Within r2SCAN, substitutional Cl on Al sites at the IrAl(110)/O-terminated α-quartz SiO₂(0001) coincidence interface (site of lowest segregation energy, one solute atom per 1.27 nm², near-coincidence match of 10:6 surface cells, in-plane rotation 0°, misfit accommodated by straining SiO₂ 1.4% and -0.6%) (remark: an idealized interface, with no sites tried inside the SiO2; the partner has distorted; the host has moments that may be an artifact) is found to have a smallest Cl-Ir spacing around the Cl solute of 2.39 Å, a smallest Cl-O spacing around the Cl solute of 3.00 Å, a smallest Cl-Al spacing around the Cl solute of 3.09 Å, a smallest Cl-Si spacing around the Cl solute of 3.18 Å, a q_Bader of the Cl solute of -0.46 e and an atomic volume of the Cl solute (Voronoi) of 21.0 Å3.